DFT results

At the one-shot HSE06 on r2SCAN+rVV10 orbitals and geometries level, a substrate-free ZrO2 film 6 cation layers thick, cut parallel to the (101) plane of the tetragonal P42/nmc crystal (indexed on a 3.6 × 3.6 × 5.2 Å cell, 1×2 cell, bare, 2 Al for Zr and 1 O vacancy per 91 Å² cell, dopants in the second cation layer) (remark: not checked against measurements; includes a move of the O vacancy to the surface) shows a solution energy (taking up corundum and giving off monoclinic ZrO2) of 0.375 eV per Al.
According to LDA on r2SCAN+rVV10 geometries, free-standing TiO2 in the rutile structure (P42/mnm, (110) slab, thickness = 6 cation layers) (bare 2×1 supercell of 38 Å² with 2 Al substituting for Ti and 1 O vacancy, dopants in cation layer 2 from the surface) (remark: not checked against measurements) has a solution energy (taking up corundum and giving off rutile TiO2) of 0.979 eV per Al and a change on doping in the vacuum-level step (face near the dopants minus far face) of 0.50 eV.
At the r2SCAN+rVV10 level, a substrate-free HfO2 film 6 cation layers thick, cut parallel to the (101) plane of the tetragonal P42/nmc crystal (indexed on a 3.6 × 3.6 × 5.2 Å cell, with 2 H2O taken up on each face, doped with 2 Al for Hf and 1 O vacancy per 45 Å² cell, dopants in the second cation layer at the face with the lower vacuum level before doping) (remark: not checked against measurements; includes the doped film's leaving its phase) shows a solution energy (taking up corundum and giving off monoclinic HfO2) of 0.544 eV per Al.